- otherwise H-covered Si (001)-2×1 surface with +1.5% in-plane lattice strain, reaction Cl* + H* → HCl(g) (recombinative desorption; both atoms leave one Si atom) with both atoms from the first of two neighbouring top atoms that aren't dimerised (SiH-Cl and SiH-H), periodic surface cell, 2.44 nm²: transition-state theory on rev-vdW-DF2//r²SCAN+rVV10 (remark: r2SCAN+rVV10 missed its lab check on barriers) log10(k/s⁻¹) at 400 °C -4.1, log10(k/s⁻¹) at 600 °C 0.1, log10(k/s⁻¹) at 800 °C 2.7, log10(k/s⁻¹) at 1000 °C 4.4
- clean Si(001)-2×1, with its top two layers of Ge, reaction AsH3(g) → AsH2* + H* (dissociative adsorption) at the two atoms of one dimer (bare Ge and bare Ge), 2.36 nm² cell: transition-state theory on r²SCAN+rVV10 (remark: this method missed its lab check on barriers) log10(k/s⁻¹) from the adsorbed state at 800 °C 9.0, log10(k/s⁻¹) from the adsorbed state at 1000 °C 9.6
- α-cristobalite SiO2(101) with 4.9 single silanols per nm², reaction O-H* + SiMe3Cl → O-SiMe2Cl* + CH4 (first ligand exchange), 1.63 nm² cell: transition-state theory on ωB97M-V//r²SCAN+rVV10 with a CCSD(T) cluster correction (remark: r2SCAN+rVV10 missed its lab check on barriers; a lower path may exist; other bonds change too) log10(k/s⁻¹) from the adsorbed state at 300 °C -5.4, log10(k/s⁻¹) from the adsorbed state at 400 °C -2.9